Computed values

a free-standing (111) film of 2 cation layers cut from polar orthorhombic (Pca21) Hf0.5Zr0.5O2, polar axis c, Hf and Zr in alternate planes, with 4 H2O taken up on each face per 45 Å² cell | r2SCAN on r2SCAN+rVV10 geometries (remark: not checked against measurements; some molecules are loosely bound and turn easily; sensitive to the arrangement of H) | vacuum level at the polarization's positive face minus that at its negative face -0.31 eV
free-standing (101) slab of polar orthorhombic (Pca21) HfO₂ with 8 cation layers, c-axis polarization, 5 H₂O added to each side of the slab, in-plane cell area 36 Å² | PBEsol on r2SCAN+rVV10 geometries (remark: not checked against measurements; it may have no barrier to the lower form; some molecules are loosely bound and turn easily; sensitive to the arrangement of H; only metastable) | vacuum level at the polarization's positive face minus that at its negative face -2.80 eV
free-standing (001) slab of polar orthorhombic (Pca21) ZrO₂ with 8 cation layers, spontaneous polarization along c, positive termination takes up 1 OH⁻ and negative termination 1 H⁺, both per 27 Å² | LDA on r2SCAN+rVV10 geometries (remark: not checked against measurements; sensitive to the arrangement of H) | vacuum level at the polarization's positive face minus that at its negative face 0.12 eV